First-principles data

When AgAlSnSe4 in I-4 is calculated with r2SCAN meta-GGA, the atomic volume is 27.5 Å3/atom.